Calculated properties

Crystal & Symmetry & Theory & Fully quasi-harmonic mean linear thermal expansivity at T = 300 K computed with r2SCAN [×10⁻⁶ K⁻¹] & Degree of cancellation of the positive thermal expansivity contribution by negative-γ phonon modes at T = 300 K (r2SCAN meta-GGA) [%] & experimental value \\
\hline
SmMg2Si2 & P4/mmm & DFT (r2SCAN) & 13.4 & 0.00 & - \\
GaTi$_{3}$N$_{2}$ & P6$_{3}$/mmc & DFT (r2SCAN) & 8.3 & 0.00 & - \\
LiCaAlF6 & P-31c & DFT (r2SCAN) & 13.1 & 4 & linear thermal expansion coefficient = 22 10⁻⁶/K (trigonal, single crystal, along a) \\
Ca$_{6}$GeO$_{8}$ & Fm$\bar{3}$m & DFT (r2SCAN) & 10.7 & 0.00 & - \\
Zr$_{5}$Sn$_{3}$N & P6$_{3}$/mcm & DFT (r2SCAN) & 10.0 & 0.00 & - \\
MgCu2-type LaAl$_{2}$ & - & r2SCAN+rVV10 & 11.7 & 0.00 & - \\
Y$_{2}$MoO$_{6}$ & P2$_{1}$2$_{1}$2$_{1}$ & DFT (r2SCAN) & 9.5 & 0.00 & - \\
Sc$_{5}$Se$_{6}$ & C2/m & DFT (r2SCAN) & 13.3 & 0.00 & - \\